DFT-r2SCAN run on GdZnGaGe2 (P3m1) finished: formation energy from the elements = -0.46 eV per atom